We ran DFT-r2SCAN on GdAlO3 (R-3c) and found that its highest phonon frequency ω_max is 776 cm⁻¹, its DOS-weighted average phonon frequency ω_av is 388 cm⁻¹, its Debye temperature from the mean lattice vibrational frequency is 744 K, its maximum phonon gap width Δω_max is 0 cm⁻¹, its zero-point vibrational energy (ZPVE) is 72.1 meV atom⁻¹ and its specific isochoric heat capacity c_v at T = 298 K is 0.393 J/(g K).